DFT results

SrCu2SiS4 in I-42m, (100) surface, 15.3 Å film / HSE06 hybrid DFT / specific surface energy 0.37 J m⁻²